When the ligand transfer F* + Si(CH3)4 → CH3* + SiF(CH3)3, which hands CH3 to a top Ga atom (originally bonded to 3 N and 3 F) on F-covered GaN(0001) having three F atoms for each four uppermost Ga (1.40 nm² cell) is calculated with r2SCAN+rVV10 (remark: the polar slab has an unscreened field), the C-Ga distance at the transition state (a bond that the reaction forms) is 1.97 Å, the Si-F distance at the transition state (a bond that the reaction forms) is 2.33 Å, the Si-C distance at the transition state (a bond that the reaction breaks) is 2.68 Å and the lower bound on the transition state's imaginary frequency is 120 cm-1.